orthorhombic Pt$_2$RbCsFr$_2$H$_4$ (Amm2); DFT-r2SCAN; mean electron mass: 0.46 m_e
trigonal RuTa$_2$ (P$\bar{3}$m1); PBEsol+SOC; density of states within about 0.2 eV of the Fermi level: 0.430 states/eV per atom
monoclinic Al$_2$Re$_3$Si$_4$ (C2); PET-MAD-S 1.6 (machine-learned potential); energy of formation: -0.4 eV/atom
tetragonal K$_2$RbFrOBr$_2$ (I4mm); DFT-HSE06; mean electron mass: 0.37 m_e
cubic FeSc (Pm$\bar{3}$m); PET-OMat-S (machine-learned potential); energy of formation: 0.0 eV/atom
cubic AlScYAg (F$\bar{4}$3m); DFT-HSE06; elastic constant C44: 52.16 GPa; Poisson's ratio (Hill average): 0.281; longitudinal speed of sound in a polycrystal: 4.980 km/s; transverse speed of sound in a polycrystal: 2.746 km/s; elastic Debye temperature: 324.2 K
GeSi5 (P3m1); DFT (LDA); volume: 20 Å³/atom
rhombohedral Mo$_3$NbHf (R3m); rev-vdW-DF2 (remark: doubtful: it includes the strain energy of another functional's geometry); energy of formation: -0.1 eV/atom
trigonal Al$_3$PAsSb (P3m1); DFT-PBEsol; elastic constant C13: 36.49 GPa; elastic constant C33: 134.9 GPa; elastic constant C44: 31.40 GPa; Poisson's ratio (Hill average): 0.272; Vickers hardness (empirical estimate): 5.494 GPa; longitudinal speed of sound in a polycrystal: 5.724 km/s
CrGa (Cmcm); PET-OMat-S (machine-learned potential) (remark: doubtful: it relaxed to a cell whose proportions differ from the given one's by over 8%); energy of formation: 0.2 eV/atom
tetragonal SnHfO$_4$ (I$\bar{4}$m2), +1.6% biaxial strain in the (110) plane; HSE06+BSE; binding energy of the lowest direct exciton: 0.419 eV; energy of the lowest bright exciton: 4.503 eV; refractive index at 589 nm with excitons: 2.053
pyrite-type MgO$_2$; optB88-vdW; volume: 10 Å³/atom
tetragonal Bi$_2$Mg$_2$Sr (I4/mmm), +2% biaxial strain in the (001) plane; DFT-HSE06 (remark: without LO-TO splitting); top optical phonon: 241 cm-1
B1 BeTe; vdW-DF-cx; density of states within about 0.2 eV of the Fermi level: 0.307 states/eV per atom; mean Fermi velocity: 6.654 10⁵ m/s; energy relative to the zinc blende structure: 434.2 meV/atom
cubic InAg$_2$Zr (F$\bar{4}$3m); PET-OMAD-S (machine-learned potential); shear modulus (Hill average): 22.31 GPa; Young's modulus (Hill average): 62.39 GPa; elastic constant C11: 110.9 GPa; elastic constant C12: 98.24 GPa; elastic constant C44: 48.13 GPa; Poisson's ratio (Hill average): 0.399
cubic Ag$_3$Ge (Pm$\bar{3}$m); DFT-r2SCAN; energy of formation: 0.1 eV/atom